{"formula": "zinc-blende Ge₀.₅Si₀.₅", "case": "Cu substituting for Ge (CuGe), ordered structure, -1 charge state, defect concentration 1×10²⁰ cm⁻³, electron-phonon scattering neglected", "xc": "r²SCAN + T-matrix and Boltzmann transport", "remark": "this method missed its lab check on dopants that give free carriers; rough, as its electronic state depends on the k-points; the real, disordered material conducts heat much less well; sensitive to a small gap between the defect's levels", "reduction in lattice thermal conductivity at room temperature [%]": 77, "increase in thermal resistivity at room temperature [m K/kW]": 26}
{"formula": "single molybdenum adatom at an A-type step, with its square microfacet, on Co(0001)", "xc": "transition-state theory on r²SCAN+rVV10 with RPBE's prefactor", "remark": "this method missed its lab check on barriers; functionals disagree on its spin; the prefactor is assumed, and may be tenfold off; only a scale, as the barrier is under 3 kT", "per-path rate constant for interlayer exchange down the step at 250 °C [s⁻¹]": 1.8e+11, "per-path rate constant for interlayer exchange down the step at 400 °C [s⁻¹]": 3.4e+11}
{"formula": "Ge", "case": "substitutional C (CGe), neutral, defect concentration 1 × 10²⁰ cm⁻³", "xc": "r²SCAN + T-matrix and Boltzmann transport", "remark": "this method missed its lab check", "average phonon-defect scattering rate at 0.5 THz due to force-constant changes only [ns⁻¹]": 0.0026, "average phonon-defect scattering rate at 1 THz due to force-constant changes only [ns⁻¹]": 0.063, "average phonon-defect scattering rate at 1.5 THz due to force-constant changes only [ns⁻¹]": 0.69, "average phonon-defect scattering rate at 2 THz due to force-constant changes only [ns⁻¹]": 8.4, "average phonon-defect scattering rate at 3 THz due to force-constant changes only [ns⁻¹]": 57, "average phonon-defect scattering rate at 4 THz due to force-constant changes only [ns⁻¹]": 40}
{"formula": "an isolated pair of neutral Mo and Au atoms", "case": "lowest electronic state found, relative to the separate atoms", "xc": "scalar-relativistic r²SCAN", "remark": "not checked against measurements", "potential energy of interaction with the atoms 1.4 Å apart [eV]": 42.10, "potential energy of interaction with the atoms 1.5 Å apart [eV]": 27.04, "potential energy of interaction with the atoms 1.6 Å apart [eV]": 16.82, "potential energy of interaction with the atoms 1.8 Å apart [eV]": 5.520, "potential energy of interaction with the atoms 2 Å apart [eV]": 0.578, "potential energy of interaction with the atoms 2.2 Å apart [eV]": -1.467}
{"formula": "amorphous InGaZnO4 of low density (5.24 g/cm³)", "case": "O atom (bonded to 2 In and 1 Ga; 3.89 Å from the defect) at interstitial H (charge -1; as a hydroxyl; nearest metals Zn at 2.5 Å, In at 2.7 Å, In at 2.9 Å, Zn at 3.0 Å and In at 3.4 Å)", "xc": "HSE06 on r²SCAN geometries", "remark": "such values missed their lab check; a learned potential made the glass; the structure isn't a minimum in HSE06; it may ionize in a larger cell; metals trap two of the electrons, and in HSE06 such forms are almost never as stable as charge +1", "C_Q (e²qQ/h) of ¹⁷O [MHz]": 6.62}
{"formula": "the aqueous equilibrium [GeCl3(OH)2]⁻ + Cl⁻ + H⁺ ⇌ [GeCl4(OH)(H2O)]⁻", "xc": "ωB97M-V/C-PCM//B3LYP-D4 with no outer waters and a literature proton hydration energy", "remark": "not checked against measurements, and ωB97M-V/SMD's mean absolute error on binding constants is 8.1 log units", "log K at 25 °C": -6.5}
{"formula": "amorphous In-Ga-Zn-O (In:Ga:Zn = 4:1:1)", "case": "O atom (bonded to 2 In and 2 Zn; 2.99 Å from the defect) at interstitial H (charge -1; as H on metal; nearest metals In at 1.8 Å, In at 2.1 Å, Zn at 2.2 Å, Zn at 2.8 Å and Ga at 3.0 Å)", "xc": "LAK on r²SCAN geometries", "remark": "such values missed their lab check; a learned potential made the glass; the structure isn't a minimum in HSE06; usually not the lowest form at this charge", "C_Q (e²qQ/h) of ¹⁷O [MHz]": -2.14}
{"formula": "clean Si(111)-2×2 with adatoms", "case": "band of the antisymmetric Si-H stretch of SiH2 bonded to two Si (one mode per cell) at the reacting site after the step Si2H6(g) → Si2H5* + H* (at an adatom and the nearest rest atom (bare Si and bare Si)), computational cell 1.5 nm² in area", "xc": "rev-vdW-DF2", "remark": "the product may have lower forms", "average bond length for the stretching mode [angstrom]": 1.503}
{"formula": "amorphous In-Ga-Zn-O (In:Ga:Zn = 1:3:2)", "case": "In atom (bonded to 6 O; 3.90 Å from the defect) at an O vacancy holding one H (charge -1; as H on metal; the missing O was bonded to 1 In, 1 Ga and 2 Zn; nearest metals Ga at 1.5 Å, Zn at 1.9 Å, Zn at 2.6 Å, In at 2.7 Å and Ga at 3.6 Å)", "xc": "HSE06 on r²SCAN geometries", "remark": "such values missed their lab check, which had only other elements; a learned potential made the glass; it may ionize in a larger cell; metals trap two of the electrons, and in HSE06 such forms are almost never as stable as charge +1", "¹¹⁵In quadrupolar coupling constant C_Q [MHz]": 265}
{"formula": "extra La atom in H-free amorphous silicon oxycarbide with 9% C", "case": "Fermi level at the middle of the band gap", "xc": "DD-PBE0 on r²SCAN geometries", "remark": "not checked against measurements; the glass is a bond-switching model", "energetically favoured charge state [e]": 1}
{"formula": "bixbyite In₂O₃", "sg": "Ia3̄, #206", "case": "Pd substituting for In (PdIn), Wyckoff 8a site with 6 O neighbours, mean distance 2.18 Å, chemical potentials set to the elemental phases", "xc": "hybrid DFT (HSE06)", "remark": "a hybrid suits this metal reservoir poorly; not checked against measurements", "formation energy for EF in the middle of the band gap [eV]": 2.73, "thermodynamically stable charge state at EF = E_VBM + Eg/2 [e]": 1, "defect formation energy at the valence band maximum (q = +1) [eV]": 1.43, "defect formation energy at the valence band maximum (q = 0) [eV]": 3.70}
{"formula": "gas-phase reaction Rh(C5Me5)(cod) + H2 → RhH(cod) + C5Me5H", "case": "cod: 1,5-cyclooctadiene", "xc": "transition-state theory on PBE0-D3(BJ)", "remark": "not checked against measurements; the saddle lies below the separated products; oxidative addition wasn't searched", "log10 of the effective first-order rate constant in s⁻¹ for 100 Pa of coreactant at 200 °C": -14.3, "log10 of the effective first-order rate constant in s⁻¹ for 100 Pa of coreactant at 300 °C": -11.2, "log10 of the effective first-order rate constant in s⁻¹ for 100 Pa of coreactant at 400 °C": -9.1}
{"formula": "Mo(111) with adsorbed CC(O)CHC(C)O", "xc": "rev-vdW-DF2", "q_ads (Bader) [e]": -3.11, "Δφ on adsorption at 1.2 nm² per adsorbate [eV]": 0.08, "highest adsorbate normal-mode frequency (harmonic approximation) [cm^-1]": 3050}
{"formula": "gaseous Ir(EtCp)(C2H4)2⁻", "case": "doublet, anion of: (ethylcyclopentadienyl)bis(ethylene)iridium", "xc": "ωB97X-D3(BJ)", "remark": "the ion is at best metastable", "shortest centre–ligand Ir–C bond distance [angstrom]": 2.066, "center-to-ligand d_max(Ir–C) [angstrom]": 2.766, "C2H4-Ir-C2H4 angle [degrees]": 100, "smallest C2H4-Ir-EtCp angle [degrees]": 128, "largest C2H4-Ir-EtCp angle [degrees]": 132}
{"formula": "clean Ru(0001) surface", "case": "reaction MoO2Cl2 → MoO2Cl2* (between the inhibitors) at a full inhibitor layer of trimethoxy(propyl)silane (bound by Si(nPr)(OMe)3 → SiC6H15O3* + ½ H2; 1.9 per nm²), 1.57 nm² of surface per supercell", "xc": "optB88-vdW//r²SCAN+rVV10", "remark": "not checked against measurements; the inhibitors move aside, over an unknown barrier", "ΔE_rxn (separated reactants → adsorbed products) [eV]": -1.64}
{"formula": "(001)-oriented CuCl₂ surface", "case": "reaction Cu(en)* + 2 Cl* → Cu vacancy + CuCl2(en)(g) (en = ethylenediamine) at a top Cu atom (originally bonded to 4 Cl), periodic surface cell, 1.67 nm² in area", "xc": "r²SCAN+rVV10", "remark": "not checked against measurements; a lower magnetic state may exist", "desorption energy (E_des) of the etch product [eV]": 2.63}
{"formula": "B2 RuGa", "xc": "r²SCAN + Boltzmann transport with electron-phonon scattering", "remark": "this method missed its lab check on Hall coefficients for a constant mean free path", "weak-field ordinary Hall coefficient at 295 K [×10⁻¹⁰ m³/C]": 1.50, "295 K carrier Hall mobility (phonon scattering only) [cm²/Vs]": 15}
{"formula": "Mn on the Al sublattice at the Σ5 (210)[001] symmetric tilt GB of Cu3Au-type Al₃Sc", "case": "one solute per 1.12 nm² of boundary area", "xc": "DFT-PBEsol", "remark": "not checked against measurements", "Rice-Wang ΔW_sep per solute, most favorable free-surface site on either side of the fracture (< 0 embrittling) [eV]": 0.63}
{"formula": "amorphous Ta2O5 with 4.7 OH per nm²", "case": "H2O adsorbed on a full inhibitor layer of aniline (bound by aniline + OH* → C6H6N* + H2O; 3.9 per nm²), 1.27 nm² cell", "xc": "transition-state theory on HSE06-D3(BJ)//r²SCAN+rVV10", "remark": "r2SCAN+rVV10 missed its lab check on layers' densities and losses; one patch of a glass that a learned potential made; the slab has a lower form", "Arrhenius parameter Ea of molecular desorption at 250 °C [eV]": 0.68, "log10 of the first-order rate constant for molecular desorption in s⁻¹ at 150 °C": 8.0, "log10 of the first-order rate constant for molecular desorption in s⁻¹ at 250 °C": 9.6, "log10 of the first-order rate constant for molecular desorption in s⁻¹ at 350 °C": 10.6, "log10 of the first-order rate constant for molecular desorption in s⁻¹ at 450 °C": 11.3}
{"formula": "rupture of the Si–N linkage of Si(NH₂)(OH)₂–NHSiH₃ (a molecular model of silicon nitride) by HF and H₃O⁺ acting together in water", "case": "1 M pre-complexed etchant, +3 explicit H2O, associative route", "xc": "LC-ωPBE-D3(BJ)/SMD//B3LYP-D4", "remark": "this method missed its lab check", "Gibbs energy change ΔG for forming the prereaction complex from the separated reactants at 25 °C [kJ/mol]": -18.6, "Gibbs energy of activation Δ‡G for TS1 measured from the isolated reactants (formation of the Si-F bond, 25 °C) [kJ/mol]": -6.2, "ΔG(INT1, adduct) at 25 °C relative to separated reactants [kJ/mol]": -53.3, "ΔG of TS2 vs. separated reactants (H transfer, 25 °C) [kJ/mol]": -50.0, "free energy of intermediate 2 (an adduct) with respect to the isolated reactants at 25 °C [kJ/mol]": -74.5, "Gibbs free energy change from the separated reactants to the product complex at 25 °C [kJ/mol]": -111.1}
{"formula": "SrTiO₃ in the perovskite structure with 1 La and 1 Al substituting for Sr and Ti, respectively, per 4 f.u.", "case": "energetically most favorable arrangement found, (001) epilayer at +1% biaxial strain, P1 space group, pseudocubic frame with a ≤ b", "xc": "DFT-PBEsol", "remark": "not checked against measurements; for one orientation of the dopants; the cell is polar, so this may be a frozen ferroelectric's response; omits the quantum motion that keeps real SrTiO3 non-polar; includes local shifts around the defects", "polarization estimated from nominal ionic charges [μC/cm2]": 6.0}
{"formula": "rutile TiO₂ with 2 Al_Ti and 1 V_O per 16-f.u. cell", "case": "film orientation: (110), biaxial strain: +1%, space group: Cm, configuration: lowest in energy found", "xc": "r²SCAN+rVV10", "remark": "not checked against measurements; the rutile cell can't hold a distortion that may lower it; for one orientation of the dopants", "calculated VBM–CBM gap [eV]": 2.3}
{"formula": "Pd_2 cluster adsorbed on W(110)", "case": "most stable structure located, not reacted with the substrate", "xc": "DFT-PBEsol", "remark": "the same calculation in r2SCAN+rVV10 missed its lab check", "cluster binding energy per atom vs. separated adatoms on the surface (positive = bound) [eV]": 0.05, "detachment energy of one atom to an isolated adatom [eV]": 0.11, "formation energy per atom relative to the bulk metal [eV]": -0.64, "average binding energy per atom of the supported cluster, free-atom reference (positive = bound) [eV]": 5.08}
{"formula": "native copper oxide modeled as Cu₂O(100) with 5.6 bridging OH nm⁻²", "case": "tetrakis(dimethylamido)hafnium adsorbed on a full inhibitor layer of 3-hexyne (bound by hexyne + H* → C6H11*; 2.8 per nm²), 1.43 nm² supercell, gas pressure 10 Pa", "xc": "transition-state theory on HSE06-D3(BJ)//r²SCAN+rVV10", "remark": "not checked against measurements; with estimated vibrations", "base-10 logarithm of the equilibrium fractional coverage of the intact adsorbate at 250 °C, without reactions": -10.4}
{"formula": "indium zinc oxide (amorphous, 1 In per 1 Zn)", "case": "O atom (bonded to 2 In and 2 Zn; 3.54 Å from the defect) at an O vacancy (charge +2; the missing O was bonded to 3 In and 2 Zn; nearest metals In at 2.0 Å, In at 2.4 Å, Zn at 2.5 Å, Zn at 2.7 Å and In at 2.7 Å)", "xc": "DFT (r2SCAN)", "remark": "such values missed their lab check; a learned potential made the glass", "C_Q (e²qQ/h) of ¹⁷O [MHz]": -2.15, "quadrupole asymmetry parameter η": 0.76}
{"formula": "the gas-phase dissociative ionization e⁻ + PH2(tBu) → PH2⁺ + tBu + 2 e⁻", "xc": "ωB97M-V//ωB97X-D3(BJ)", "remark": "not checked against measurements", "thermochemical threshold at 0 K [eV]": 12.47}
{"formula": "m-HfO₂", "case": "Zr-H pair (Zr_{Hf}–Hᵢ), spin-polarized, total moment 1 μB at charge state 0 and 0 μB at charge state -1, not the lowest-energy structure but a metastable one at charge state -1", "xc": "DFT (r2SCAN)", "remark": "one charge is never the lowest (negative U); one charge would lose its carrier to a band; from an extrapolated curve; such values missed their lab check", "structural relaxation energy of the q = -1 state from the atomic positions of the q = 0 state [eV]": 0.44, "Huang–Rhys factor on the q = -1 potential energy surface, starting from the q = 0 structure": 9.4}
{"formula": "electron-impact ion-pair formation from gas-phase TiH₂Cl₂ giving TiHCl₂⁺ and H⁻", "xc": "r²SCAN-D4//ωB97X-D3(BJ)", "remark": "not checked against measurements; a ground state's spin is unsure", "thermochemical threshold at 0 K [eV]": 10.10}
{"formula": "Ge-Ge bond-breaking attack of HF₂⁻(aq) on the GeHF₂-GeH₃ cluster model of germanium", "case": "associative pathway, 3 additional explicit waters, etchant concentration 1 mol/L", "xc": "ωB97M-V/C-PCM//B3LYP-D4", "remark": "this method missed its lab check; B3LYP-D4 and ωB97M-V disagree, so the saddle may be misplaced; ωB97M-V's barriers for Ge and SiGe are far above those from measured etch rates", "overall free-energy barrier ΔG‡ (25 °C, largest climb from the reactants or any earlier minimum) [kJ/mol]": 128.3, "log10 of the Eyring rate constant per bond (s⁻¹) at 25 °C and 1 M etchant": -9.7}
{"formula": "alpha-cristobalite SiO₂ (101) surface, single silanol coverage 4.9 /nm²", "case": "reaction O-H* + GaMe3 → O-GaMe2* + CH4 (first ligand exchange), slab model with a 1.63 nm² lateral cell", "xc": "rev-vdW-DF2//r²SCAN+rVV10", "remark": "r2SCAN+rVV10 missed its lab check on barriers", "barrier height referenced to the adsorbed state [eV]": 0.66, "TS energy vs. separated reactants [eV]": 0.01, "activation energy of the reverse reaction starting from the adsorbed products [eV]": 1.55, "Ea,overall incl. desorption (largest energy increase from any state to a later one) [eV]": 0.66}
{"formula": "AlN(101̄0) slab with a single H adsorbed on every top-layer N and a single NH₂ on every top-layer Al", "case": "band of the umbrella of CH3 bonded to N (mixed with the antisymmetric deformation of CH3 bonded to N; 6 modes per cell) at the reacting site after the step N-H* + Hf(NMe2)4 → N-Hf(NMe2)3* + HNMe2, computational cell 0.9 nm² in area", "xc": "r²SCAN+rVV10", "remark": "noisy force constants; the product may have lower forms", "ν̃_harm of the band's lowest-wavenumber component [cm^-1]": 1411, "harmonic wave number of the uppermost mode in the band [cm^-1]": 1449}
{"formula": "gas-phase reaction HfCp2Cl2 + SiH3NHSiH3 → Hf(N(SiH3)2)Cp2Cl + HCl", "case": "second reactant: a molecular model of an imide bridge; surface modeled: silicon nitride", "xc": "ωB97M-V//ωB97X-D3(BJ)", "quantum tunnelling correction factor at 100 °C from the Eckart model for the highest transition state": 1, "quantum tunnelling correction factor at 200 °C from the Eckart model for the highest transition state": 1, "quantum tunnelling correction factor at 300 °C from the Eckart model for the highest transition state": 1, "quantum tunnelling correction factor at 400 °C from the Eckart model for the highest transition state": 1}